DFT results

crystal	symmetry	case	method	remark	result
chalcopyrite CuBSe<sub>2</sub>	No. 122	+1% (001) biaxial strain	r2SCAN+D3(BJ)	-	elastic strain energy 1.445 meV per atom; ⟨σ<sub>∥</sub>⟩ (tension positive) 1.367 GPa
ordered Sr<sub>0.5</sub>Ca<sub>0.5</sub>S	No. 123	(001) plane strained biaxially by +3%, remaining dimensions unchanged	WC	-	elastic strain energy 17.68 meV per atom; ⟨σ<sub>∥</sub>⟩ (tension positive) 3.716 GPa
Ga2 Hf1 Mg1 O6	No. 146	under uniaxial strain of -2.4% in the [11-20] direction	MACE-MPA-0 (machine-learned potential)	-	elastic strain energy 3.902 meV per atom; σ (uniaxial, tension positive) -4.704 GPa
Ga2 Mg1 Se2 Te2	No. 5	+2% (100) biaxial strain	r2SCAN+D3(BJ)	-	elastic strain energy 3.645 meV per atom; ⟨σ<sub>∥</sub>⟩ (tension positive) 0.995 GPa
ordered AlP<sub>0.8</sub>As<sub>0.2</sub>	No. 119	under uniaxial strain of -3.6% in the [100] direction	DFT-r2SCAN	-	elastic strain energy 12.09 meV per atom; σ (uniaxial, tension positive) -5.197 GPa
Rb2Ag2SeTe	P-6m2	-2% biaxial strain in the (10-10) plane	r2SCAN+SOC	-	elastic strain energy 4.104 meV per atom; ⟨σ<sub>∥</sub>⟩ (tension positive) -1.054 GPa
B3As2Sb	P3m1	-2.25% biaxial strain in the (10-10) plane	PET-OMat-S (machine-learned potential)	-	elastic strain energy 14.33 meV per atom; ⟨σ<sub>∥</sub>⟩ (tension positive) -6.841 GPa
antiperovskite Sr3SnO	Pm-3m	-2.4% biaxial strain in the (001) plane	MACE-MPA-0 (machine-learned potential)	-	elastic strain energy 10.50 meV per atom; ⟨σ<sub>∥</sub>⟩ (tension positive) -2.691 GPa
wurtzite boron phosphide	No. 186	(10-10) plane strained biaxially by +1.5%, remaining dimensions unchanged	r2SCAN+D3(BJ)	-	elastic strain energy 7.349 meV per atom; ⟨σ<sub>∥</sub>⟩ (tension positive) 6.814 GPa
titanite-type CaGe2O5	C2/c	+2% biaxial strain in the (001) plane	rigid-ion Morse (force field)	-	elastic strain energy 6.860 meV per atom; ⟨σ<sub>∥</sub>⟩ (tension positive) 4.469 GPa
Al1 In3 P3 Sb1	No. 25	+2% (100) biaxial strain	revTPSS	-	elastic strain energy 7.168 meV per atom; ⟨σ<sub>∥</sub>⟩ (tension positive) 2.293 GPa
Cd1 Pb2 S5 Sn2	No. 166	+1.5% (0001) biaxial strain	PET-MAD-S 1.6 (machine-learned potential)	-	elastic strain energy 2.743 meV per atom; ⟨σ<sub>∥</sub>⟩ (tension positive) 1.183 GPa
MgGaTlSe2Te2	C2	+4.5% shear strain between [001] and [010]	DFT-r2SCAN	-	elastic strain energy 3.794 meV per atom; shearing stress 0.872 GPa
In1 Sc1 Se2	No. 194	+2% (0001) biaxial strain	DFT-PBEsol	-	elastic strain energy 5.096 meV per atom; ⟨σ<sub>∥</sub>⟩ (tension positive) 1.639 GPa
K2NiF4-type Ca2SiO4	I4/mmm	+1.6% uniaxial strain along [110]	rigid-ion Morse (force field)	-	elastic strain energy 2.128 meV per atom; σ (uniaxial, tension positive) 3.761 GPa
Ag1 Cl6 Cs1 Sn1	No. 149	under +4.5% shear between [11-20] and [1-100]	PET-MAD-S 1.6 (machine-learned potential)	-	elastic strain energy 0.723 meV per atom; shearing stress 0.145 GPa
As1 Au2 Ca2 P1	No. 156	under +5.4% shear between [0001] and [11-20]	DFT-r2SCAN	doubtful	elastic strain energy 5.270 meV per atom; shearing stress 1.449 GPa
Li1 Lu1 Ni1 Sn1	No. 216	-1% (001) biaxial strain	DFT-r2SCAN	-	elastic strain energy 1.945 meV per atom; ⟨σ<sub>∥</sub>⟩ (tension positive) -1.916 GPa
Pb2 Y1	No. 63	-0.75% (100) biaxial strain	PET-MAD-S 1.6 (machine-learned potential)	-	elastic strain energy 0.734 meV per atom; ⟨σ<sub>∥</sub>⟩ (tension positive) -0.556 GPa
Cs1 K1 Na2 Te2	No. 99	+1.2% (110) biaxial strain	DFT-PBEsol	-	elastic strain energy 1.051 meV per atom; ⟨σ<sub>∥</sub>⟩ (tension positive) 0.371 GPa
zirconium trisulfide	No. 11	-3.6% (001) biaxial strain	PET-OMat-S+D3(BJ) (machine-learned potential)	-	elastic strain energy 24.08 meV per atom; ⟨σ<sub>∥</sub>⟩ (tension positive) -5.536 GPa
tetragonal silicon disulfide	-	under +3.38% shear between [110] and [001]	DFT-r2SCAN	-	elastic strain energy 2.896 meV per atom; shearing stress 1.229 GPa
Cu1 Lu3 O6	No. 2	uniaxial ε_[100] = +3%, ε<sub>⊥</sub> = 0	DFT-PBEsol	-	elastic strain energy 8.099 meV per atom; σ (uniaxial, tension positive) 6.974 GPa
Cd1 Mg1 S1 Se2 Zn1	No. 9	under uniaxial strain of -1.5% in the [010] direction	DFT-r2SCAN	-	elastic strain energy 1.031 meV per atom; σ (uniaxial, tension positive) -0.898 GPa